bixbyite In<sub>2</sub>O<sub>3</sub>, V<sub>O</sub>-Si<sub>In</sub> complex, charge +3, C1 symmetry, local vibrational mode: the highest of 4
functional: r2SCAN
share of the mode's kinetic energy (on the defect's Si): 0.43
share of the mode's kinetic energy (on an O 1.66 Å from the defect's Si, the higher in share of 2 such): 0.35
share of the mode's kinetic energy (on an O 1.66 Å from the defect's Si, the lower in share of 2 such): 0.19
angle of the motion from a ⟨110⟩ direction (for the defect's Si): 2 degrees